Calculated properties

* Al3Ru2 (I4/mmm, #139), Ru vacancy (V_Ru): r2SCAN + transition-state theory with r2SCAN vibrations (remark: this method missed its lab check on diffusion in compounds; a lower path may exist; uses lower magnetic states in which it wasn't relaxed) log10 of the defect's own diffusion coefficient in cm²/s at 300 °C (along c) -57.1
* the Al vacancy on fcc Al(111), ideal cut: PBEsol + transition-state theory with r2SCAN vibrations (remark: the same calculation in r2SCAN missed its lab check on pure metals' adatoms) log10 of the defect's own diffusion coefficient in cm²/s at 300 °C -6.5, log10 of the surface mass-transport diffusivity δD in cm³/s at 100 °C -25.0, log10 of the surface mass-transport diffusivity δD in cm³/s at 300 °C -19.5, log10 of the surface mass-transport diffusivity δD in cm³/s at 400 °C -18.0
* NiSi2 (Fm-3m), Ni vacancy: r2SCAN + transition-state theory with r2SCAN vibrations (remark: this method missed its lab check on diffusion in compounds) log10 of the defect's own diffusion coefficient in cm²/s at 300 °C -20.3
* Al3Y (P63/mmc, #194), Al vacancy (V_Al): r2SCAN + transition-state theory with r2SCAN vibrations (remark: this method missed its lab check on diffusion in compounds) log10 of the defect's own diffusion coefficient in cm²/s at 300 °C (along c) -9.8
* Zr adatom on (001)-oriented C49 ZrSi2 with a mixed Si/Zr outermost layer, ideal truncation of the bulk crystal: RPBE + transition-state theory with r2SCAN vibrations (remark: the same calculation in r2SCAN missed its lab check on pure metals' adatoms; its lowest form is Zr on Si's site plus Si adatom; a lower path may exist; uses lower magnetic states in which it wasn't relaxed; this ideal face wouldn't be stable in equilibrium) log10 of the defect's own diffusion coefficient in cm²/s at 300 °C (along [100]) -13.1, log10 of the surface mass-transport diffusivity δD in cm³/s at 100 °C (along [100], stoichiometric crystal) -50.6, log10 of the surface mass-transport diffusivity δD in cm³/s at 300 °C (along [100], stoichiometric crystal) -36.3, log10 of the surface mass-transport diffusivity δD in cm³/s at 400 °C (along [100], stoichiometric crystal) -32.4
* Al atom adsorbed on Al/Au-terminated AuAl(10-1) (P21/m phase), ideally cut from the bulk at the most stable terminating plane, unit-cell β of 92°: RPBE + transition-state theory with r2SCAN vibrations (remark: the same calculation in r2SCAN missed its lab check on pure metals' adatoms; may depend on the cell's size; this ideal face wouldn't be stable in equilibrium) log10 of the defect's own diffusion coefficient in cm²/s at 300 °C (along [010]) -3.5
* Pt2Al3 (P-3m1), Pt vacancy: PBEsol + transition-state theory with r2SCAN vibrations (remark: the same calculation in r2SCAN missed its lab check on diffusion in compounds) log10 of the defect's own diffusion coefficient in cm²/s at 300 °C (in the basal plane) -24.3
* Si3Ti5 (P63/mcm, #193), Ti–vacancy pair on the Si sublattice: r2SCAN + transition-state theory with r2SCAN vibrations (remark: this method missed its lab check on diffusion in compounds; a lower path may exist; uses lower magnetic states in which it wasn't relaxed) log10 of the defect's own diffusion coefficient in cm²/s at 300 °C (in the basal plane) -30.9
* adsorbed Al atom on Al-terminated RhAl(111) (CsCl structure), bulk-terminated, minimum-surface-energy termination: r2SCAN + transition-state theory with r2SCAN vibrations (remark: this method missed its lab check on pure metals' adatoms; this ideal face wouldn't be stable in equilibrium) log10 of the defect's own diffusion coefficient in cm²/s at 300 °C -10.6
* single Al vacancy on Al2Lu(100) (C15 phase, Lu termination), bulk-terminated, minimum-surface-energy termination: r2SCAN + transition-state theory with r2SCAN vibrations (remark: this method missed its lab check on pure metals' adatoms; its lowest form is Lu vacancy plus Lu on Al's site; uses lower magnetic states in which it wasn't relaxed; this ideal face wouldn't be stable in equilibrium) log10 of the defect's own diffusion coefficient in cm²/s at 300 °C (along the slower of two perpendicular surface axes) -19.4, log10 of the surface mass-transport diffusivity δD in cm³/s at 100 °C (along the slower of two perpendicular surface axes, stoichiometric crystal) -41.9, log10 of the surface mass-transport diffusivity δD in cm³/s at 300 °C (along the slower of two perpendicular surface axes, stoichiometric crystal) -30.3, log10 of the surface mass-transport diffusivity δD in cm³/s at 400 °C (along the slower of two perpendicular surface axes, stoichiometric crystal) -27.1
* Si2Ta (P6222, #180), Si–vacancy pair on the Ta sublattice: RPBE + transition-state theory with r2SCAN vibrations (remark: the same calculation in r2SCAN missed its lab check on diffusion in compounds; a lower path may exist) log10 of the defect's own diffusion coefficient in cm²/s at 300 °C (in the basal plane) -41.4
* Al vacancy on Al-terminated Cmmm Al2Ti(001), unreconstructed face with the lowest-energy terminating layer, indexed with a < b: RPBE + transition-state theory with r2SCAN vibrations (remark: the same calculation in r2SCAN missed its lab check on pure metals' adatoms; this ideal face wouldn't be stable in equilibrium) log10 of the defect's own diffusion coefficient in cm²/s at 300 °C (across [100]) -6.9, log10 of the surface mass-transport diffusivity δD in cm³/s at 100 °C (across [100], stoichiometric crystal) -25.3, log10 of the surface mass-transport diffusivity δD in cm³/s at 300 °C (across [100], stoichiometric crystal) -19.6, log10 of the surface mass-transport diffusivity δD in cm³/s at 400 °C (across [100], stoichiometric crystal) -18.0
* Si adatom on the mixed Rh/Si-terminated RhSi(101) surface (MnP structure), most stable of the surface-atom displacements tried in the original surface cell: PBEsol + transition-state theory with r2SCAN vibrations (remark: the same calculation in r2SCAN missed its lab check on pure metals' adatoms; a lower path may exist) log10 of the defect's own diffusion coefficient in cm²/s at 300 °C (across [010]) -9.1, log10 of the surface mass-transport diffusivity δD in cm³/s at 100 °C (across [010], stoichiometric crystal) -34.4, log10 of the surface mass-transport diffusivity δD in cm³/s at 300 °C (across [010], stoichiometric crystal) -25.6, log10 of the surface mass-transport diffusivity δD in cm³/s at 400 °C (across [010], stoichiometric crystal) -23.1
* isolated Al adatom on tetragonal D0_22 Al3Nb(001) with Al termination, bulk-terminated, minimum-surface-energy termination: RPBE + transition-state theory with r2SCAN vibrations (remark: the same calculation in r2SCAN missed its lab check on pure metals' adatoms; this ideal face wouldn't be stable in equilibrium) log10 of the defect's own diffusion coefficient in cm²/s at 300 °C -8.5
* the Ta adatom on Al/Ta-terminated D022 Al3Ta(112), ideal cut: r2SCAN + transition-state theory with r2SCAN vibrations (remark: this method missed its lab check on pure metals' adatoms; its lowest form is Ta on Al's site plus Al adatom; a lower path may exist; uses lower magnetic states in which it wasn't relaxed) log10 of the defect's own diffusion coefficient in cm²/s at 300 °C (across [11-1]) -21.6, log10 of the surface mass-transport diffusivity δD in cm³/s at 100 °C (across [11-1], stoichiometric crystal) -63.1, log10 of the surface mass-transport diffusivity δD in cm³/s at 300 °C (across [11-1], stoichiometric crystal) -44.5, log10 of the surface mass-transport diffusivity δD in cm³/s at 400 °C (across [11-1], stoichiometric crystal) -39.3
* Al4Ca (I4/mmm, #139), Al–Ca vacancy pair: PBEsol + transition-state theory with r2SCAN vibrations (remark: the same calculation in r2SCAN missed its lab check on diffusion in compounds; a lower path may exist; an unusually small prefactor, for which the harmonic approximation is untested) log10 of the defect's own diffusion coefficient in cm²/s at 300 °C (in the basal plane) -19.0
* Ru (P63/mmc), Ru vacancy: PBEsol + transition-state theory with r2SCAN vibrations (remark: the same calculation in r2SCAN missed its lab check on diffusion in compounds, but not in pure metals) log10 of the defect's own diffusion coefficient in cm²/s at 300 °C (in the basal plane) -22.4
* Si3W5 (I4/mcm, #140), interstitial Si (Si_i): r2SCAN + transition-state theory with r2SCAN vibrations (remark: this method missed its lab check on diffusion in compounds) log10 of the defect's own diffusion coefficient in cm²/s at 300 °C (in the basal plane) -13.7
* SiY (Cmcm, #63), Si–vacancy pair on the Y sublattice: RPBE + transition-state theory with r2SCAN vibrations (remark: the same calculation in r2SCAN missed its lab check on diffusion in compounds; a lower path may exist) log10 of the defect's own diffusion coefficient in cm²/s at 300 °C (along a) -15.4
* La adatom on the Si-terminated LaSi2(101) surface (ThSi2 structure), ideal truncation of the bulk crystal: PBEsol + transition-state theory with r2SCAN vibrations (remark: the same calculation in r2SCAN missed its lab check on pure metals' adatoms; its lowest form is Si vacancy plus Si adatom plus La adatom; a lower path may exist; a lower form of the defect may exist; another, rearranged cut of this plane is lower; this ideal face wouldn't be stable in equilibrium) log10 of the defect's own diffusion coefficient in cm²/s at 300 °C (across [010]) -23.4, log10 of the surface mass-transport diffusivity δD in cm³/s at 100 °C (across [010], stoichiometric crystal) -45.6, log10 of the surface mass-transport diffusivity δD in cm³/s at 300 °C (across [010], stoichiometric crystal) -33.0, log10 of the surface mass-transport diffusivity δD in cm³/s at 400 °C (across [010], stoichiometric crystal) -29.4
* IrSi (Pnma, #62), Ir vacancy (V_Ir): PBEsol + transition-state theory with r2SCAN vibrations (remark: the same calculation in r2SCAN missed its lab check on diffusion in compounds; the perfect crystal would probably distort at 0 K; a lower path may exist; the crystal distorts easily, so it may depend on the cell; an unusually small prefactor, for which the harmonic approximation is untested) log10 of the defect's own diffusion coefficient in cm²/s at 300 °C (along c) -29.2
* the Cu adatom on Al-terminated C2/m CuAl(11-1), top atoms shifted to the lowest form found in the cut's own cell, cell with β = 125°: RPBE + transition-state theory with r2SCAN vibrations (remark: the same calculation in r2SCAN missed its lab check on pure metals' adatoms; another, rearranged cut of this plane is lower; this form of the face wouldn't be stable in equilibrium) log10 of the defect's own diffusion coefficient in cm²/s at 300 °C (along [1-10]) -9.4, log10 of the surface mass-transport diffusivity δD in cm³/s at 100 °C (along [1-10], stoichiometric crystal) -25.3, log10 of the surface mass-transport diffusivity δD in cm³/s at 300 °C (along [1-10], stoichiometric crystal) -20.0, log10 of the surface mass-transport diffusivity δD in cm³/s at 400 °C (along [1-10], stoichiometric crystal) -18.6
* Al adatom on Al-terminated D023 Al3Zr(110), bulk-terminated, minimum-surface-energy termination: r2SCAN + transition-state theory with r2SCAN vibrations (remark: this method missed its lab check on pure metals' adatoms; uses lower magnetic states in which it wasn't relaxed) log10 of the defect's own diffusion coefficient in cm²/s at 300 °C (along [-110]) -8.6, log10 of the surface mass-transport diffusivity δD in cm³/s at 100 °C (along [-110], stoichiometric crystal) -24.3, log10 of the surface mass-transport diffusivity δD in cm³/s at 300 °C (along [-110], stoichiometric crystal) -18.8, log10 of the surface mass-transport diffusivity δD in cm³/s at 400 °C (along [-110], stoichiometric crystal) -17.3
* adsorbed Al atom on Al-terminated OsAl(111) (CsCl structure), bulk-terminated, minimum-surface-energy termination: r2SCAN + transition-state theory with r2SCAN vibrations (remark: this method missed its lab check on pure metals' adatoms; this ideal face wouldn't be stable in equilibrium; uses lower magnetic states in which it wasn't relaxed) log10 of the defect's own diffusion coefficient in cm²/s at 300 °C -10.6
* Ni2Si (Pnma, #62), Si–vacancy pair on the Ni sublattice: RPBE + transition-state theory with r2SCAN vibrations (remark: the same calculation in r2SCAN missed its lab check on diffusion in compounds) log10 of the defect's own diffusion coefficient in cm²/s at 300 °C (along b) -12.1
* CaSi2 (R-3m, #166), Ca–vacancy pair on the Si sublattice: RPBE + transition-state theory with r2SCAN vibrations (remark: the same calculation in r2SCAN missed its lab check on diffusion in compounds; a lower path may exist) log10 of the defect's own diffusion coefficient in cm²/s at 300 °C (in the basal plane) -22.2
* AlHf (Cmcm, #63), Al–vacancy pair on the Hf sublattice: r2SCAN + transition-state theory with r2SCAN vibrations (remark: this method missed its lab check on diffusion in compounds; its lowest form is Al vacancy plus 2 × Al on Hf's site; a lower path may exist) log10 of the defect's own diffusion coefficient in cm²/s at 300 °C (along a) -19.6
* ScSi (Cmcm, #63), Sc vacancy (V_Sc): PBEsol + transition-state theory with r2SCAN vibrations (remark: the same calculation in r2SCAN missed its lab check on diffusion in compounds) log10 of the defect's own diffusion coefficient in cm²/s at 300 °C (along b) -25.1
* Si vacancy on the Pd/Si-terminated (11-21) surface of Fe2P-type Pd2Si, most stable of the surface-atom displacements tried in the original surface cell: PBEsol + transition-state theory with r2SCAN vibrations (remark: the same calculation in r2SCAN missed its lab check on pure metals' adatoms; the vibrations may not be converged with the k-points; may depend on the cell's size; may not be converged with the cell's size; the crystal distorts easily, so it may depend on the cell; may be far off, as the crystal is nearly unstable) log10 of the defect's own diffusion coefficient in cm²/s at 300 °C (across [11-2]) -16.7, log10 of the surface mass-transport diffusivity δD in cm³/s at 100 °C (across [11-2], stoichiometric crystal) -45.7, log10 of the surface mass-transport diffusivity δD in cm³/s at 300 °C (across [11-2], stoichiometric crystal) -32.9, log10 of the surface mass-transport diffusivity δD in cm³/s at 400 °C (across [11-2], stoichiometric crystal) -29.4
* Si adatom on ZrSi(001) (CrB prototype, Si/Zr termination), ideal truncation of the bulk crystal: r2SCAN + transition-state theory with r2SCAN vibrations (remark: this method missed its lab check on pure metals' adatoms; this ideal face wouldn't be stable in equilibrium) log10 of the defect's own diffusion coefficient in cm²/s at 300 °C (across [100]) -19.8
* Al2Cu (I4/mcm, #140), Cu–Al vacancy pair: r2SCAN + transition-state theory with r2SCAN vibrations (remark: this method missed its lab check on diffusion in compounds; a lower path may exist) log10 of the defect's own diffusion coefficient in cm²/s at 300 °C (in the basal plane) -9.4
* Ni adatom on Al-terminated D513 Ni2Al3(10-10), bulk-terminated, minimum-surface-energy termination: PBEsol + transition-state theory with r2SCAN vibrations (remark: the same calculation in r2SCAN missed its lab check on pure metals' adatoms; a lower form of the defect may exist) log10 of the defect's own diffusion coefficient in cm²/s at 300 °C (along [010]) -11.4, log10 of the surface mass-transport diffusivity δD in cm³/s at 100 °C (along [010], stoichiometric crystal) -38.6, log10 of the surface mass-transport diffusivity δD in cm³/s at 300 °C (along [010], stoichiometric crystal) -28.2, log10 of the surface mass-transport diffusivity δD in cm³/s at 400 °C (along [010], stoichiometric crystal) -25.3